Q: What does r2SCAN + T-matrix and Boltzmann transport give for the C_In defect in indium(III) phosphide (InP) (neutral, 1 unpaired electron, C relaxed off the site) (remark: this method missed its lab check; leaves out scattering by the defect's spin or reorientation)?
A: The phonon thermal conductivity at 300 K and a defect density of 1 × 10¹⁷ cm⁻³ is 63.9 W m⁻¹ K⁻¹, the 300 K lattice thermal conductivity at a defect density of 1E18 cm-3 is 61.2 W m⁻¹ K⁻¹, the lattice heat conductivity for 1 × 10¹⁹ defects per cubic centimeter at 300 K is 46.3 W m⁻¹ K⁻¹, the phonon thermal conductivity at 300 K and a defect density of 1 × 10²⁰ cm⁻³ is 21.5 W m⁻¹ K⁻¹ and the κ_L at 300 K with 1 × 10²¹ defects/cm³ is 8.73 W m⁻¹ K⁻¹.

Q: What does r2SCAN on r2SCAN+rVV10 geometries give for a surface O atom (bonded to 3 Hf; 1.8 Å below the surface's top heavy atom; one of 3 alike) of fluorinated monoclinic HfO2(-111), with 18.3 F per nm² (remark: the surface is metastable, as it has a lower form)?
A: The ground-state Bader charge of O is -1.25 e and the net Bader charge of the core-ionized oxygen atom, core-hole charge included is -0.75 e.

Q: What does scalar-relativistic r2SCAN give for an isolated system of one neutral nitrogen atom and one neutral titanium atom (lowest electronic state found)?
A: The energy gap between the two lowest electronic configurations found at 1.2 Å is 0.94 eV, the energy gap between the two lowest electronic configurations found at 1.3 Å is 0.90 eV and the energy gap between the two lowest electronic configurations found at 1.4 Å is 0.78 eV.

Task: estimate the r2SCAN+rVV10 result for rutile TiO2 with 1 Al for Ti and 1 P for Ti in 8 formula units (lowest arrangement found, stress-free, space group P1, the ideal rutile cell's axes a ≤ b) (remark: this method missed its lab check; the cell is polar, so this may be a frozen ferroelectric's response; undoped rutile TiO2 comes out much too soft).
Answer: a-axis soft-mode frequency 107 1/cm, frequency of the b-polarised soft phonon 142 1/cm, soft-mode frequency (E ∥ c) 154 1/cm, soft-mode fraction of the ionic dielectric constant along a 0.17, soft-mode fraction of the ionic dielectric constant along b 0.14 and soft-mode fraction of the ionic dielectric constant along c 0.24